Calculated properties

Compound & Space group & Method & Atomic volume [Å^3/atom] \\
\hline
Li$_{3}$Co$_{3}$RuO$_{8}$ & R$\bar{3}$m, No. 166 & PBE+U & 9.2 \\
Dy$_{4}$V$_{6}$Os$_{7}$ & Im$\bar{3}$m, No. 229 & GGA-PBE & 17.5 \\